Simulation summary

r2SCAN+rVV10 predicts that Ac2SnCl2 in P-3m1, trigonal has a splitting of the top two valence bands of 0.00 eV.

DFT-r2SCAN predicts that V5S4 in I4/m, tetragonal has an average Bader charge of V of 1.00 e and an average Bader charge of S of -1.25 e.

r2SCAN+rVV10 gives Pt2InTe3 in P-3m1, trigonal (remark: metallic, and in good metals electrons carry most of the heat) a bulk/shear modulus ratio of 1.94, a longitudinal sound velocity of 3.09 km s⁻¹, a shear-wave speed c_s of 1.71 km s⁻¹, a Debye velocity of 1.90 km s⁻¹, a Debye characteristic temperature of 194 K and a minimum phonon thermal conductivity of 0.43 W/mK.

DFT-r2SCAN predicts that Ca2Pt8Si in Amm2 has an average volume per atom of 18.1 Å³/atom.

When BiPO4 (monoclinic, P21/c) is measured, the formation enthalpy is -1173 kJ/mol. DFT-r2SCAN predicts that BiPO4 in Pmn21 has a formation energy from the elements of -2.06 eV atom⁻¹.

DFT-r2SCAN gives Mg3Rh3Sn in R-3m, rhombohedral a density of states at the Fermi energy of 0.15 per eV per atom.

r2SCAN+rVV10 gives HgCdSe2 in P3m1 a shear modulus of 13.0 GPa, a modulus of elasticity of 36.0 GPa, a lateral contraction ratio ν of 0.39, a density ρ of 6.81 g/cm³, a modulus of hydrostatic compression of 53.3 GPa and an A_U of 0.33.

DFT-r2SCAN gives Ca2Pd3Ga4Al in P-4m2 a density of states at the Fermi energy of 0.44 per eV per atom.

DFT-r2SCAN gives Ni2Pt2Zn3 in C2/m, monoclinic an ε_1 at 633 nm of -7.9 and an Im(ε) at 633 nm of 19.

r2SCAN+rVV10 gives C14H13BrO3 in P-1, triclinic a ΔE_hull of 217 meV per atom, a cohesive energy of 4.98 eV atom⁻¹ and a density ρ of 1.68 g/cm³.

DFT-r2SCAN gives Mg8AuZn2 in Immm, orthorhombic an absorptive part of the interband relative permittivity at 3 eV of 7.8 and an absorptive part of the interband relative permittivity at 5 eV of 1.4.

DFT-r2SCAN gives La3RuCu in C2/m, monoclinic a formation energy from the elements of -0.19 eV atom⁻¹.

DFT-r2SCAN predicts that orthorhombic calcium metaplumbate has a ΔE_hull of 17 meV per atom, a cohesive energy of 4.63 eV atom⁻¹, a density ρ of 7.17 g/cm³ and an E_form (SOC) of -1.897 eV atom⁻¹.

r2SCAN+rVV10 shifted to the HSE06 gap predicts that C12H17PS in P1, triclinic has a static refractive index n(0) of 1.73, an ion-clamped dielectric constant of 3.01, an optical constant n at 589 nm of 1.77, a birefringence in the long-wavelength limit of 0.110, a Δn at 589 nm of 0.124 and an Abbe coefficient of 29.

DFT-r2SCAN gives Zr3PdPtAuZn3 in P-6, hexagonal a shear modulus of 45.9 GPa, a modulus of elasticity of 124 GPa, a lateral contraction ratio ν of 0.35, a density ρ of 10.2 g/cm³, a modulus of hydrostatic compression of 140 GPa and an A_U of 1.5.

DFT-r2SCAN predicts that Y2CoRu3 in R-3m, rhombohedral has a reflectivity for light of wavelength 450 nm of 62 %, a reflectivity for light of wavelength 550 nm of 68 %, a reflectivity for light of wavelength 633 nm of 68 % and a reflectivity for light of wavelength 650 nm of 69 %.